Computed values

SbTe (P-3m1) | r2SCAN+D4 | mean atomic volume: 32.7 Å3/atom
Mg2InN (Cmcm) | DFT (r2SCAN) | enthalpy of formation: -0.56 eV/atom
SbTe3 (P4/mmm), (110) surface | r2SCAN+rVV10 | work function Φ: 4.52 eV
Bi2Sn2Hg (I4/mmm) | Meep, on r2SCAN+rVV10 | wire-grid polarizer extinction ratio at 193 nm: 3.6 dB | 193 nm transmittance as a wire-grid polarizer: 27 %
TaLiO2 (P63/mmc) | DFT (r2SCAN) | compression modulus: 176 GPa
T2-phase Ta5GeB2 | G0W0 from r2SCAN | G0W0 quasiparticle lifetime of electrons 2 eV above the Fermi level: 13.2 fs | electron IMFP at 2 eV (G0W0): 6.2 nm | electron IMFP at 5 eV (G0W0): 0.8 nm | hot-hole lifetime at 2 eV (G0W0): 7.6 fs | inelastic mean free path (IMFP) of 2 eV holes from G₀W₀: 1.5 nm
In4SnS8 (stannum indium sulfide) (R3m), gap: own, wavelength: 589, thickness: 500 | r2SCAN with independent particles and HSEsol's gap, where absorption reaches 1 per μm (remark: 0.97 eV above the gap) | photon energy at α = 1 × 10⁴ cm⁻¹: 2.28 eV
Ca4Ge4O11 (P1) | r2SCAN+rVV10 | shear modulus: 77 GPa | Young's modulus E: 191 GPa
Sc3LiO4 (Pm-3m), start: r²SCAN | G0W0 from r2SCAN | G_0W_0(r²SCAN) QP spectral weight Z at the Fermi energy: 0.64 | band narrowing at E_F from r2SCAN to G0W0: 2 % | r2SCAN+G0W0 occupied QP bandwidth: 1.71 eV
Cu2ScTe3 (C2/m) | r2SCAN+rVV10 | net spin moment: 0.00 Bohr magnetons per atom
GaCo2Ge2 (P-3m1) | DFT (r2SCAN) | rms electron velocity at the Fermi level: 5.24 10⁵ m/s | ħω_p,a: 4.38 eV | ħω_p,b: 4.38 eV | plasma frequency ω_p along c: 2.98 eV
MgBa2S3 (Pnma) | r2SCAN+rVV10 | compression modulus: 48 GPa